First-principles data

Mg_Hf in the TiN(001)–m-HfO2(010)–TiN(001) capacitor stack, distance to the outermost electrode plane 3.2 Å, interface 1, in HfO2 (monoclinic), coordination 7 O, sheet density 9.4×10¹³ cm⁻² | r²SCAN (remark: one site in one model; only its sign was checked against measurements) | shift of the electron barrier (positive if the effective work function rises): 0.39 eV